r²SCAN run on RaSe2 in C2/c (remark: doubtful) finished: conduction-band effective mass = 0.31 mₑ
GGA-PBEsol run on Sn3Si5 in R3m, at 4 GPa (remark: without LO-TO splitting) finished: highest-frequency Γ mode without LO–TO splitting = 480 cm^-1